Calculated properties

When Fe on Ge's site in alpha-quartz GeO2 (space group P3121) is calculated with HSE (remark: this method missed its lab check on levels), the classical barrier to nonradiative capture (electron capture at charge 0) is 0.64 eV and the emission peak if radiative (electron capture at charge 0) is 1.85 eV.